Computed values

orthorhombic TaNb<sub>3</sub>AsN<sub>3</sub> (Pmm2) by PET-OMat-S (machine-learned potential) => formation energy -0.80 eV per atom